DFT results

Within r2SCAN, Ba2In2O5 [Ima2] (+2.4% uniaxial strain along [100], other dimensions held) is found to have a low-frequency dielectric constant of 16.0.